Calculated properties

Hf4CdC2As (P-6m2) was studied in MACE-MPA-0 (machine-learned potential), where its E_form equals -0.80 eV atom⁻¹.
CsRbSnF6 (P312) was studied in SevenNet-l3i5 (machine-learned potential), where its E_form equals -2.78 eV atom⁻¹.
Within r²SCAN, Mg₄Pd₂GaAl (P-6, #174) is found to have an energy relative to the P-6m2 ordering of -1.708 meV atom⁻¹.
FeIn₁₂ (Im-3, #204) was studied in SevenNet-l3i5 (machine-learned potential), where its longitudinal sound speed in the polycrystalline material equals 2.329 km s⁻¹, its transverse acoustic velocity v_T in polycrystalline form equals 0.395 km s⁻¹ and its Debye characteristic temperature from elastic data equals 46.01 K.